Calculated properties

Formula & Symmetry & Case & Theory & Result & observed \\
\hline
cubic NaS & Pm-3m, no. 221 & - & r2SCAN & crystal density 2.402 g/cm³; mean NN distance 2.913 Å; a-axis lattice constant 3.364 Å; d_min(Na–any atom) 2.913 Å & NaS (α, Na2O2 type, P-62m): density = 2.01 g/cm³ \\
cubic GaAs & - & -0.8% uniaxial strain along [110] & PBE & crystal density 5.085 g/cm³; mean NN distance 2.482 Å; min. As–1NN distance 2.482 Å; largest As–ligand distance in the first coordination shell 2.488 Å; strain averaged over the two transverse directions 0.173 % & unstrained GaAs (zincblende, F-43m): density = 5.32 g/cm³ (300 K) \\
hexagonal SnZn2O3 & P6_3mc, no. 186 & - & PBE & crystal density 5.656 g/cm³; mean NN distance 2.053 Å; a-axis lattice constant 3.354 Å; cell length c 17.93 Å; ⟨d_NN⟩ (Sn site, 4-fold coordination) 2.372 Å & - \\
tetragonal Pd3As & I-4, no. 82 & - & LDA & crystal density 11.18 g/cm³; mean NN distance 2.465 Å; a-axis lattice constant 9.895 Å; cell length c 4.782 Å; ⟨d_NN⟩ (As site, 9-fold coordination) 2.524 Å & density = 10.91 g/cm³ (Fe3P type, X-ray density), a = 9.951, c = 4.817 Å (Ni3P type) \\